Simulation summary

r2SCAN+rVV10 gives a C atom (in a molecule with no bond to the surface; bonded to 3 H and Si; 1.5 Å above the adsorbate-free surface's top heavy atom) of intact adsorbed SiMe3(OMe) on (2×2)-O_hcp/Ru(0001) at θ_O = 0.25 (surface coverage 0.99 nm⁻²) a smallest bond length d(C–H) of 1.09 Å, a max. C-H bond distance of 1.12 Å and a r(C-Si) of 1.86 Å.